{"formula": "strontium calcium ruthenium oxide (SrCaRu2O6)", "sg": "I-42m", "case": "(001)-plane biaxial strain: +0.5%", "xc": "DFT-PBE", "net moment [μB per atom]": 0.38}
{"formula": "indium gold antimonide (InAu2Sb3)", "sg": "Imm2", "xc": "DFT-PBE", "volume [Å³ per atom]": 28.9}
{"formula": "InGaAlP3", "sg": "Cm", "xc": "GW (G0W0@PBE)", "theoretical smallest direct gap [eV]": 2.230}
{"formula": "GePbCSn", "sg": "Pmm2", "xc": "MACE-MPA-0 (machine-learned potential)", "remark": "doubtful: it relaxed to a cell whose proportions differ from the given one's by over 8%", "energy of formation [eV per atom]": 0.69}